layered hexagonal GaN alloyed with Mg and Ti (12.5% and 12.5% of the cation sublattice, respectively), flat layers imposed, stress-free, Ga36Mg6Ti6N48 SQS supercell, one configuration
functional: r2SCAN+rVV10
mean Bader charge of Ga: 1.70 e
mean Bader charge of Ti: 2.06 e
mean Bader charge of Mg: 1.71 e
mean Bader charge of N: -1.74 e

hexagonal ZnO (P63mc) with S substituting for 6.25% of the O atoms (2.6×10²¹ cm⁻³), periodic neutral impurities, r2SCAN lattice of the undoped host, spin-orbit coupling neglected
functional: DFT (r2SCAN)
remark: not checked against measurements
shift of the valence band edge on doping (aligned at the host's cores): 0.333 eV
spectral weight kept by the valence band edge: 53 %
share of the valence band edge on S: 22 %
shift of the conduction band edge on doping (aligned at the host's cores): 0.194 eV
spectral weight kept by the conduction band edge: 94 %
share of the conduction band edge on S: 2.5 %

Ru (0001), bare, reaction C2H5S* → C2H5* + S* at a full inhibitor layer of ethanethiol (bound by EtSH → C2H5S* + ½ H2; 6.3 per nm²), 1.57 nm² surface unit cell
functional: rev-vdW-DF2//r2SCAN+rVV10
remark: r2SCAN+rVV10 missed its lab check on layers' densities and losses; its electronic state is in doubt
activation barrier: 0.80 eV

TiN(100), bare before modification, with each of 2.8 N per nm² replaced by 2 O, removal of one surface atom as TiO2(g), surface unit cell of 0.71 nm²
functional: r2SCAN+rVV10
remark: not checked against measurements; a rebuilt layer, which a real surface needn't reach; an upper bound
removal energy (at the easiest site found, with any ligands taken from the surface): 6.24 eV